First-principles data

Calculations on a Zn atom (bonded to 4 O at 1.89 to 1.99 Å) in InGaZnO₄ in the amorphous state (defect-free, quenched sample 6) with r2SCAN with semicore states (remark: such values missed their lab check; a learned potential made the glass) yield a ⁶⁷Zn NMR quadrupolar coupling parameter C_Q of -19.3 MHz.